Simulation summary

| compound | symmetry | system | functional | remark | cell volume per atom [Å³ per atom] |
|---|---|---|---|---|---|
| LaFBr2 | P63/mmc | -0.75% uniaxial strain along [11-20] | PBEsol+D3(BJ) | doubtful: it relaxed to a cell whose proportions differ from the given one's by over 8% | 24.3 |
| Ba2SeH2 | #139 | -1% biaxial strain in the (100) plane | r²SCAN | - | 24.0 |
| ZrTaFe2 | #123 | - | HSE | doubtful | 16.7 |
| Mg2NiAg | #225 | - | r²SCAN+rVV10 | - | 15.7 |
| FrLuTe2 | #194 | - | MS0 | - | 39.0 |
| La6MoO12 | #148 | - | PET-OMAD-S (machine-learned potential) | - | 16.2 |
| HfZr2WN4 | #25 | - | GGA-PBEsol | - | 11.1 |
| ordered BaMnSn0.75Ge0.25 | #107 | - | r²SCAN | not the ground state | 30.7 |
| ordered AgI0.5Cl0.5 | #123 | - | DFT-LDA | - | 22.9 |
| Ta2Ru6Al3Zn | #107 | - | MACE-MPA-0 (machine-learned potential) | - | 14.5 |
| Zr3IrZnNiAl3 | P-6 | - | HSE | - | 16.8 |
| Mg2ScSn | P4/mmm | - | rSCAN | - | 21.6 |
| Ra4AsP3H4 | #160 | - | PET-MAD-S 1.6 (machine-learned potential) | - | 26.6 |
| Ga2AlP2Sb | #44 | - | MACE-MPA-0 (machine-learned potential) | - | 23.5 |
| Cd3MnSe4 | #160 | - | HSE | not the ground state | 28.3 |
| InGa3Al2N6 | #156 | - | PET-OMat-S (machine-learned potential) | - | 12.0 |